DFT results

Within r2SCAN, Y2Zr4C3N3 (space group P3m1) is found to have a ρ_calc of 6.40 g/cm3, a cohesive energy per atom of 7.12 eV per atom and a density of states at the Fermi level of 0.146 per eV per atom.
Within HSE06, as a correction to r2SCAN+rVV10, a (100) slab of BaHfN2 (space group P21/c) is found to have an ionization potential from the HSE06 hybrid functional of 2.21 eV and a HSE06 electron affinity of the most stable surface of -0.37 eV.